[rev-vdW-DF2//r2SCAN+rVV10] otherwise clean GaAs(001)-c(4×4)α, reaction C2H5* → C2H5(g) (desorption of a radical) at a surface Ga atom, a neighbouring As bears nothing, the dimer is the middle one of its block, 1.28 nm² cell (remark: not checked against measurements): E_desorption = 1.83 eV